When an O atom (bonded to 4 In; 3.51 Å from the defect) at an O vacancy holding two H (charge +2; as one H on metal and a hydroxyl; the missing O was bonded to 3 In; nearest metals In at 2.2 Å, In at 2.3 Å, In at 2.4 Å, In at 3.2 Å and In at 3.2 Å) in In₂O₃ in the amorphous phase is calculated with LAK on r2SCAN geometries (remark: such values missed their lab check; a learned potential made the glass), the quadrupole coupling C_Q of ¹⁷O is -2.51 MHz.

We ran r2SCAN on Te on Ge's site in diamond-cubic Ge (Fd-3m) (neutral) (remark: sensitive to a small gap between the defect's levels) and found that its stretching force constant between Te and Ge (the 4 nearest Ge) is 3.4 eV/Å².

When an In atom (bonded to 5 O; to 6 O without the defect; 2.33 Å from the defect) at an O vacancy (charge 0; the missing O was bonded to 1 In, 1 Ga and 1 Zn; nearest metals Zn at 2.1 Å, In at 2.3 Å, Ga at 2.5 Å, Ga at 2.6 Å and Zn at 3.2 Å) in amorphous In-Ga-Zn oxide (In:Ga:Zn = 3:2:1) is calculated with HSE06 on r2SCAN geometries (remark: such values missed their lab check, which had only other elements; a learned potential made the glass), the quadrupole coupling C_Q of ¹¹⁵In is 325 MHz.

When the reaction N(surface) + 1/2 O2(g) → O(surface) + 1/2 N2(g) on initially bare ZrN(100) with 7.2 × 10¹⁴ N cm⁻² replaced by O (surface area of 0.84 nm² per cell) is calculated with rev-vdW-DF2//r2SCAN+rVV10 (remark: not checked against measurements), the mean reaction energy (from zero up to this coverage) is -1.65 eV.

When the etch reaction LaCl3(s) + CH3SH(g) → LaCl2(SCH3)(g) + HCl(g) of LaCl₃ (bulk) (P63/m) is calculated with RPBE//r2SCAN+rVV10 (remark: only r2SCAN+rVV10 has a lab check's verdict), the overall reaction energy per atom removed is 2.39 eV.

When the band of the symmetric Ru-Si stretch of SiH bonded to three Ru (mixed with the wag of H bonded to Ru and Si; one mode per cell) at the reacting site before the step Cl* + SiH3* → SiH3Cl (earlier: SiH3Cl dissociates at its bond to Cl) on Ru(0001) with no preadsorbed species (in-plane cell area of 1.0 nm²) is calculated with PBEsol, the mean length of the stretching bonds is 2.358 Å.

When a Ga atom (bonded to 5 O; to 4 O without the defect; 3.79 Å from the defect) at interstitial H (charge +1; as a hydroxyl; nearest metals Zn at 2.4 Å, Zn at 2.5 Å, In at 2.5 Å, Ga at 2.7 Å and In at 2.7 Å) in amorphous In-Ga-Zn oxide (In:Ga:Zn = 2:1:3) is calculated with LAK on r2SCAN geometries (remark: such values missed their lab check; a learned potential made the glass; includes a lasting rearrangement of the glass), the quadrupole coupling C_Q of ⁷¹Ga is 14.6 MHz.

We ran HSE06 on the near-interfacial N_Si defect with H incorporated in Si₂N₂O-on-Si(001) (3.9 Å deep in Si, measured from interface 1) (remark: one site in one model; an unsure charge correction; not checked against measurements) and found that its binding energy (positive if bound) relative to interstitial H 8.4 Å into the Si (Fermi level at the VBM of Si) is 3.53 eV and its binding energy (positive if bound) relative to interstitial H 8.4 Å into the Si (Fermi level at mid-gap of Si) is 3.39 eV.